Simulation summary

ordered NbAs0.375P0.625 (space group No. 8) ((001) biaxial strain, ε = +3%) was studied in DFT (r2SCAN) (remark: doubtful: the average over energy may be far from the value at the Fermi level itself, and can even change the other way), where its density of states within about 0.4 eV of the Fermi level equals 0.264 states/eV per atom.

MgKAs (space group No. 129) was studied in DFT-PBEsol, where its elastic constant C33 equals 43.64 GPa, its elastic constant C44 equals 14.08 GPa, its Poisson's ratio (Hill average) equals 0.229, its longitudinal speed of sound in a polycrystal equals 4.353 km/s, its transverse speed of sound in a polycrystal equals 2.582 km/s and its elastic Debye temperature equals 286.2 K.

Within HSE06@PBE, ordered InAs0.5P0.5 (space group No. 156) ((0001) biaxial strain, ε = -1%) is found to have a calculated band gap of 0.70 eV.

Al2LuScO6 (space group No. 121) was studied in DFT (LDA), where its lattice constant a equals 5.078 Å, its lattice constant c equals 7.227 Å, its density equals 6.591 g/cm³ and its mean distance to the nearest neighbour equals 1.913 Å.

Within DFT-PBEsol, InScY2N4 (space group No. 8) ((001) biaxial strain, ε = +2%) (remark: without LO-TO splitting) is found to have a top optical phonon of 585 cm⁻¹.

Sr2ZrRuO6 (space group P4/mbm) (+2% uniaxial strain along [110]) was studied in MACE-MPA-0 (machine-learned potential), where its energy relative to the unstrained cell equals 3.020 meV/atom and its uniaxial stress, positive in tension equals 3.547 GPa.

Within DFT-PBE, 3R-CuLaO2 ((0001) biaxial strain, ε = -1.5%) is found to have a strain normal to the (0001) plane of 1.125 %.

Within DFT-PBEsol, Ag2LiNaSe2 (space group No. 99) is found to have an elastic constant C44 of 8.96 GPa, a Poisson's ratio (Hill average) of 0.349, a longitudinal speed of sound in a polycrystal of 3.329 km/s, a transverse speed of sound in a polycrystal of 1.603 km/s and an elastic Debye temperature of 198.3 K.